- trigonal BaHfO$_{8}$V$_{2}$ (space group P$\bar{3}$m1, trigonal), Nb$_{V}$ defect, 1-in-6 replacement: MS0 (remark: doubtful: it includes the strain energy of another functional's geometry) ΔE$_{sub}$ -0.84 eV
- ZrAu3 (space group Pmmn), (100) surface, 4.8 Å film: r2SCAN+SOC theoretical band gap E$_{g}$ 0.00 eV
- rhombohedral Ni$_{2}$PtSi$_{4}$ (space group R$\bar{3}$m, rhombohedral), (11$\bar{2}$0)-oriented surface, film 3.7 angstroms in thickness: r²SCAN surface energy σ 1.56 J m-2
- tetragonal RuV$_{7}$ (space group I4/mmm, tetragonal), (100)-oriented surface, film 6.3 angstroms in thickness: HSE06 (remark: doubtful: it includes the strain energy of another functional's geometry) surface energy σ 3.03 J m-2
- rhombohedral Mo$_{3}$N$_{2}$ (space group R$\bar{3}$c, rhombohedral): PET-OMAD-S (machine-learned potential) shear modulus (VRH average) 127.7 GPa, Young's modulus E in the Hill approximation 335.9 GPa, elastic stiffness c11 476.0 GPa, elastic stiffness c12 216.6 GPa, elastic stiffness c13 223.7 GPa, elastic stiffness c33 457.1 GPa
- V6IrAl (space group Pm-3): r²SCAN a-axis lattice constant 4.760 Å
- orthorhombic AuGa$_{2}$PdSr (space group Cmme, orthorhombic), neutral Pd$_{Ga}$ defect (4-fold site), supercell of 30 atoms: OFR2 density of electronic states g(E) within roughly 0.4 eV on either side of the Fermi level 0.488 states/eV per atom
- Fe8Zn (space group I4/mmm): HISS density of electronic states g(E) within roughly 0.2 eV on either side of the Fermi level 0.330 states/eV per atom, spin polarisation in the vicinity of the Fermi level -31.88 %, maximum spin magnetic moment on a single atom 3.087 μB
- TaVFe (space group P4/nbm): MACE-MPA-0 (machine-learned potential) E$_{f}$ -0.07 eV per atom
- cubic B$_{6}$Y (space group Pm$\bar{3}$m, cubic), Pd$_{Y}$ defect, 1-in-4 replacement: MACE-MPA-0 (machine-learned potential) ΔE$_{sub}$ 4.43 eV
- orthorhombic Hf$_{2}$Rh$_{3}$Zr$_{3}$ (space group Immm, orthorhombic), (010)-oriented surface, film 11.7 angstroms in thickness: HSE06 theoretical band gap E$_{g}$ 0.00 eV
- rhombohedral CHf$_{2}$N (space group R3m, rhombohedral), neutral C$_{i}$ defect, supercell of 28 atoms: optB88-vdW density of electronic states g(E) within roughly 0.4 eV on either side of the Fermi level 0.300 states/eV per atom
- tetragonal As$_{2}$MnNiSr (space group I$\bar{4}$m2, tetragonal), Cr$_{Mn}$ defect, 1-in-5 replacement: PBEsol ΔE$_{sub}$ 0.15 eV
- tetragonal Cu$_{2}$InNi (space group P4/mmm, tetragonal): r²SCAN a-axis lattice constant 3.703 Å, unit-cell edge length c 3.894 Å
- hexagonal Cu$_{3}$Ge (space group P6$_{3}$/mmc, hexagonal), neutral N$_{i}$ defect, in the copper-rich limit, using a cell of 24 atoms: r²SCAN energy of formation 2.43 eV
- tetragonal Bi$_{2}$Cu$_{2}$LaO$_{4}$S$_{2}$ (space group I4/mmm, tetragonal), neutral V$_{S}$ defect, 33-atom simulation cell, with respect to the elemental phases: rVV10 energy of formation 1.42 eV
- Ta2Nb6AsP7 (space group Pm): r²SCAN a-axis lattice constant 6.696 Å, lattice constant b 3.345 Å, unit-cell edge length c 11.97 Å
- tetragonal Co$_{6}$HfSi$_{6}$Zr$_{2}$ (space group I4/mmm, tetragonal), Bi$_{Si}$ defect (site 1 of 3), with 8.33% bismuth: PBEsol density of electronic states g(E) within roughly 0.4 eV on either side of the Fermi level 0.615 states/eV per atom
- hexagonal AsLi$_{3}$ (space group P6$_{3}$/mmc, hexagonal), (0001)-oriented surface, film 11.7 angstroms in thickness: rev-vdW-DF2 valence band maximum below the vacuum level 3.14 eV
- orthorhombic Ge$_{4}$Nb$_{2}$TaTi$_{3}$ (space group Amm2, orthorhombic): OFR2 (remark: doubtful: it includes the strain energy of another functional's geometry) E$_{f}$ -0.59 eV per atom
- orthorhombic Al$_{2}$GaInN$_{4}$ (space group Amm2, orthorhombic), neutral In$_{Ga}$ defect, 32-atom simulation cell, with respect to the elemental phases: PET-OMat-S+D3(BJ) (machine-learned potential) energy of formation 1.12 eV
- monoclinic GeSc$_{4}$Se$_{2}$Te (space group P2/m, monoclinic): r²SCAN a-axis lattice constant 6.828 Å, lattice constant b 3.940 Å, unit-cell edge length c 6.925 Å
- SrYSb (space group I4/mmm): HSEsol density of electronic states g(E) within roughly 0.4 eV on either side of the Fermi level 0.763 states/eV per atom
- HfTiZnGa (space group I-4m2): PBEsol theoretical band gap E$_{g}$ 0.00 eV